According to r²SCAN, Sn substituting for Zn complexed with N substituting for O (Sn_Zn–N_O) in ZnO (charge +1, Cs symmetry, local vibrational mode: the only one found about its light atoms, mainly a stretch of Sn-N) has a fractional contribution of the defect's nitrogen atom to the kinetic energy of the mode of 0.90, a fractional contribution to the mode kinetic energy from a Sn neighbour 1.97 Å away from the N of the defect of 0.06 and an angle between the c axis and the displacement of the defect N atom of 74 degrees.
At the r²SCAN level, B on Si's site next to B on Si's site in 4H-SiC [P63mc] (4H polytype, charge 0, C1 symmetry, local vibrational mode: the highest of 4, mainly a stretch of C-B) (remark: may lie within the host's longitudinal optical band) shows a proportion of the vibrational mode's kinetic energy carried by the defect B with the smaller separation from its closest C of 0.42, a fractional contribution to the mode kinetic energy from a C neighbour 1.60 Å away from the B of the defect of 0.38, a fractional contribution to the mode kinetic energy from a C neighbour 1.72 Å away from the B of the defect of 0.03, a fractional contribution to the mode kinetic energy from a C neighbour 1.71 Å away from the B of the defect of 0.03 and a vibration angle from the c-axis for the defect B atom that is closer to its nearest C neighbor of 60 degrees.
According to r²SCAN, N substituting for O complexed with C substituting for O (N_O–C_O) in ordered Hf₀.₅Zr₀.₅O₂ [Pc, no. 7] (polar orthorhombic phase, Hf and Zr in alternate (001) planes, charge +3, at a 4-fold site of O and a 3-fold site of O, C1 symmetry, local vibrational mode: the 3rd highest of 3) (remark: the structure may be metastable in r2SCAN; may lie within the host's longitudinal optical band) has a mode kinetic energy fraction on O at 1.37 Å from the defect's C of 0.45, a fractional contribution of the defect's nitrogen atom to the kinetic energy of the mode of 0.38 and a fractional contribution of the defect's carbon atom to the kinetic energy of the mode of 0.07.
At the r²SCAN level, N substituting for O complexed with Al substituting for Y (N_O–Al_Y) in cubic Y₂O₃ (charge +4, C1 symmetry, local vibrational mode: the 5th highest of 6, mainly a stretch of O-Al) shows a mode kinetic energy fraction on O at 1.77 Å from the defect's Al of 0.63, a fractional contribution of the defect's aluminum atom to the kinetic energy of the mode of 0.24, a mode kinetic energy fraction on O at 1.75 Å from the defect's Al of 0.04, a mode kinetic energy fraction on O at 1.73 Å from the defect's Al of 0.03 and a displacement angle θ relative to ⟨111⟩ (defect Al) of 11 degrees.
According to r²SCAN, P substituting for Te complexed with In substituting for Cd (P_Te–In_Cd) in CdTe (charge 0, C3v symmetry, local vibrational mode: the highest of 2, mainly a stretch of In-P) has a fractional contribution of the defect's phosphorus atom to the kinetic energy of the mode of 0.87, a mode kinetic energy fraction on In at 2.52 Å from the defect's P of 0.12 and a displacement angle θ relative to ⟨111⟩ (defect P) of 0 degrees.
According to r²SCAN, Li in an interstitial position complexed with C substituting for As (Liᵢ–C_As) in GaAs (charge 0, C3v symmetry, local vibrational mode: the highest of 4, mainly a stretch of Ga-C) has a fractional contribution of the defect's carbon atom to the kinetic energy of the mode of 0.93, a fractional contribution to the mode kinetic energy from a Ga neighbour 2.09 Å away from the C of the defect of 0.03, a fractional contribution of the defect's lithium atom to the kinetic energy of the mode of 0.03 and a displacement angle θ relative to ⟨111⟩ (defect C) of 0 degrees.
According to r²SCAN, Si substituting for Ga complexed with Sc substituting for Ga (Si_Ga–Sc_Ga) in GaN (charge +1, C1 symmetry, local vibrational mode: the 7th highest of 7, in a phonon gap) has a fractional contribution of the defect's silicon atom to the kinetic energy of the mode of 0.41, a mode kinetic energy fraction on N at 1.79 Å from the defect's Si of 0.12, a mode kinetic energy fraction on N at 1.75 Å from the defect's Si of 0.06, a mode kinetic energy fraction on N at 1.78 Å from the defect's Si of 0.05, a mode kinetic energy fraction on N at 1.77 Å from the defect's Si of 0.05 and an angle between the c axis and the displacement of the defect Si atom of 1 degrees.
At the r²SCAN level, Si substituting for La complexed with Al substituting for La (Si_La–Al_La) in hexagonal La₂O₃ [P-3m1, no. 164] (charge -1, C1 symmetry, local vibrational mode: the 3rd highest of 7, mainly a stretch of O-Si) (remark: the structure may be metastable in r2SCAN) shows a mode kinetic energy fraction on O at 1.72 Å from the defect's Si of 0.53, a fractional contribution of the defect's silicon atom to the kinetic energy of the mode of 0.31, a mode kinetic energy fraction on O at 1.71 Å from the defect's Si of 0.04, a mode kinetic energy fraction on O at 1.78 Å from the defect's Si of 0.03 and an angle between the c axis and the displacement of the defect Si atom of 46 degrees.